Simulation summary

- free-standing (001) slab of tetragonal (P42/nmc) ZrO₂ with 6 cation layers, indices based on a 3.6 × 3.6 × 5.2 Å unit cell, -3% in-plane biaxial strain, no adsorbates: r2SCAN+rVV10 (remark: not checked against measurements) spacing between cation layers 1 and 2 (counted from the surface, mean of both faces) 2.694 Å, spacing between cation layers 2 and 3 (counted from the surface, mean of both faces) 2.666 Å, spacing between cation layers 3 and 4 (counted from the surface, mean of both faces) 2.658 Å